First-principles data

monoclinic Bi2PtPdSr (space group P21/m, no. 11)
functional: r2SCAN+rVV10
spectral reflectance R(λ) at 450 nm: 38 %
spectral reflectance R(λ) at 550 nm: 46 %
spectral reflectance R(λ) at 633 nm: 52 %
spectral reflectance R(λ) at 650 nm: 53 %

SrRh4In2Ge4 (space group I-42m)
functional: r2SCAN
spectral reflectance R(λ) at 450 nm: 52 %
spectral reflectance R(λ) at 550 nm: 53 %
spectral reflectance R(λ) at 633 nm: 53 %
spectral reflectance R(λ) at 650 nm: 54 %